Simulation summary

| compound | system | theory | remark | result |
|---|---|---|---|---|
| Ru (0001), bare | reaction C9H22NO3Si* → C9H21NO3Si + H* at a full inhibitor layer of (3-aminopropyl)triethoxysilane (bound by APTES → SiC9H22NO3* + ½ H2; 1.3 per nm²), 1.57 nm² cell | r²SCAN+rVV10 | - | Bader net atomic charge of the reacting N at the saddle point -1.08 e; Bader net atomic charge of the reacting H at the saddle point -0.05 e |
| bare TiN(100) slab | reaction TiBr4 → TiBr3* + Br* at a full inhibitor layer of butanethiol (bound by BuSH → C4H9S* + ½ H2; 5.6 per nm²), less one molecule per cell,, 1.78 nm² cell | r²SCAN+rVV10 | an unconfirmed saddle; the inhibitors move aside, over an unknown barrier; the reference layer relaxed to a lower form | Bader net atomic charge of the reacting N at the saddle point -1.86 e; Bader net atomic charge of the reacting Br at the saddle point -0.58 e |
| a-Al2O3 with a surface OH coverage of 7.2 per nm² | reaction [C6H5N]H* + ZnEt2 → [C6H5N]ZnEt* + C2H6 (ZnEt2 = diethylzinc) at a full inhibitor layer of aniline (bound by aniline + OH* → C6H6N* + H2O; 4.5 per nm²), less one molecule per cell,, 1.11 nm² cell | r²SCAN+rVV10 | an unconfirmed saddle; one patch of a glass that a learned potential made; the slab has a lower form | Bader net atomic charge of the reacting N at the saddle point -1.60 e; Bader net atomic charge of the reacting H at the saddle point 0.36 e; Bader net atomic charge of the reacting Zn at the saddle point 0.96 e; Bader net atomic charge of the reacting C at the saddle point -0.35 e |
| W (110), bare | reaction [C6H5N]H* + AlMe2(OiPr) → [C6H5N]AlMe(OiPr)* + CH4 (AlMe2(OiPr) = isopropoxodimethylaluminium) at a full inhibitor layer of aniline (bound by aniline → C6H6N* + ½ H2; 2.7 per nm²), 1.48 nm² cell | r²SCAN+rVV10 | - | Bader net atomic charge of the reacting N at the saddle point -1.48 e; Bader net atomic charge of the reacting H at the saddle point 0.31 e; Bader net atomic charge of the reacting Al at the saddle point 2.47 e; Bader net atomic charge of the reacting C at the saddle point -0.56 e |
| Cu (111), bare | reaction [C2H2N3]* + Ru(tmm)(CO)3 → [C2H2N3]Ru(tmm)(CO)2* + CO (Ru(tmm)(CO)3 = tricarbonyl(trimethylenemethane)ruthenium) at a full inhibitor layer of 1,2,4-triazole (bound by triazole → C2H2N3* + ½ H2; 5.4 per nm²), less one molecule per cell,, 1.48 nm² cell | r²SCAN+rVV10 | a spectator ligand has slipped on or left its metal; an unconfirmed saddle; its electronic state is in doubt | Bader net atomic charge of the reacting N at the saddle point -1.26 e; Bader net atomic charge of the reacting Ru at the saddle point 0.96 e; Bader net atomic charge of the reacting C at the saddle point 1.08 e |
| a-SiO2 with a surface OH coverage of 4.1 per nm² | reaction [C4H12NSi]* + CoCp(CO)2 → [C4H12NSi]Co(C5H5)(CO)* + CO (CoCp(CO)2 = dicarbonyl(cyclopentadienyl)cobalt) at a full inhibitor layer of bis(dimethylamino)dimethylsilane (bound by SiMe2(NMe2)2 + H* → SiC4H12N* + C2H7N; 2.1 per nm²), 1.45 nm² cell | r²SCAN+rVV10 | one patch of a glass that a learned potential made; the slab has a lower form | Bader net atomic charge of the reacting N at the saddle point -1.42 e; Bader net atomic charge of the reacting Co at the saddle point 0.78 e; Bader net atomic charge of the reacting C at the saddle point 0.97 e |